DFT results

optB88-vdW predicts that Pb2Ge2SeS2Te3 (space group Cm) has a near-Fermi-level density of states (DOS, window half-width ≈ 0.4 eV) of 0.400 states/eV per atom.